the aqueous cleavage of the Ge-Ge bond of GeH2(GeH3)-GeH3 (a cluster model of germanium) by water (helped by ethylenediamine) (3 further explicit waters, etchant at 1 mol/L, direct path with no adduct) was studied in LC-ωPBE-D3(BJ)/SMD//B3LYP-D4 (remark: this method missed its lab check; ωB97M-V's barriers for Ge and SiGe are far above those from measured etch rates), where its Gibbs energy barrier at 25 °C (largest rise from the reactants or any minimum reached first) equals 130.3 kJ/mol and its log10 of the Eyring rate per bond in s⁻¹ (25 °C, 1 mol/L of etchant) equals -10.0.
Within r2SCAN-D4/SMD//B3LYP-D4, the aqueous oxidation of the Si-H bond of Si(OSiH3)3-H (a cluster model of silicon's native oxide) by H2O2 with NH3 (3 further explicit waters, etchant at 1 mol/L, its parts already together, multistep oxidation) (remark: this method missed its lab check) is found to have a Gibbs energy barrier at 25 °C (largest rise from the reactants or any minimum reached first) of 59.7 kJ/mol and a log10 of the Eyring rate per bond in s⁻¹ (25 °C, 1 mol/L of preassociated etchant) of 2.3.
the attack of aqueous F⁻, accompanied by NH₄⁺, that breaks the Si–Si bond of the Si cluster model Si(OH)₃-SiH₃ (3 further explicit waters, etchant at 1 mol/L, its parts already together, associative path) was studied in LC-ωPBE-D3(BJ)/SMD//B3LYP-D4 (remark: this method missed its lab check), where its Gibbs energy barrier at 25 °C (largest rise from the reactants or any minimum reached first) equals 74.8 kJ/mol and its log10 of the Eyring rate per bond in s⁻¹ (25 °C, 1 mol/L of preassociated etchant) equals -0.3.
Within PBE0-D3(BJ)/SMD//B3LYP-D4, the cleavage of the Si–H bond in SiF₃-H by aqueous HF (3 further explicit waters, etchant at 1 mol/L, associative path) (remark: this method missed its lab check) is found to have a Gibbs energy barrier at 25 °C (largest rise from the reactants or any minimum reached first) of 48.2 kJ/mol and a log10 of the Eyring rate per bond in s⁻¹ (25 °C, 1 mol/L of etchant) of 4.3.
the SiH₃-H + CH3CO3H reaction (Si–H oxidation, aqueous) (3 further explicit waters, etchant at 1 mol/L, one-step oxidation) was studied in ωB97M-V/C-PCM//B3LYP-D4 (remark: this method missed its lab check), where its Gibbs energy barrier at 25 °C (largest rise from the reactants or any minimum reached first) equals 146.5 kJ/mol and its log10 of the Eyring rate per bond in s⁻¹ (25 °C, 1 mol/L of etchant) equals -12.9.
Within ωB97M-V/C-PCM//B3LYP-D4, Si–N bond cleavage by aqueous OH⁻ in the silicon nitride cluster model Si(NHSiH₃)₂(NH₂)-NH₂ (3 further explicit waters, etchant at 1 mol/L, associative path) (remark: this method missed its lab check; ωB97M-V's Si-N barriers are far below those from measured etch rates) is found to have a Gibbs energy barrier at 25 °C (largest rise from the reactants or any minimum reached first) of 61.6 kJ/mol and a log10 of the Eyring rate per bond in s⁻¹ (25 °C, 1 mol/L of etchant) of 2.0.
Within ωB97M-V/C-PCM//B3LYP-D4, the aqueous-phase scission of the Si-C linkage by HF in the SiF₃-CH₃ cluster representing a low-κ SiCOH dielectric (2 further explicit waters, etchant at 1 mol/L, associative path) (remark: this method missed its lab check) is found to have a Gibbs energy barrier at 25 °C (largest rise from the reactants or any minimum reached first) of 153.6 kJ/mol and a log10 of the Eyring rate per bond in s⁻¹ (25 °C, 1 mol/L of etchant) of -14.1.
Within r2SCAN-D4/SMD//B3LYP-D4, bond-breaking attack by aqueous H₂O₂, whose O–O bond stays intact, on the Sn–O bond of the Sn-silicate model cluster Sn(OH)₃–OSi(OH)₃ (3 further explicit waters, etchant at 1 mol/L, a path on which the metal first binds the new group) (remark: this method missed its lab check; the metal has fewer neighbors than in many solids, so may react far more easily than its film; the metal may hold too few waters; ωB97M-V's barriers on metals are below measured ones; forms with a further bridge, which can be much lower, were left out) is found to have a Gibbs energy barrier at 25 °C (largest rise from the reactants or any minimum reached first) of 46.9 kJ/mol and a log10 of the Eyring rate per bond in s⁻¹ (25 °C, 1 mol/L of etchant) of 4.6.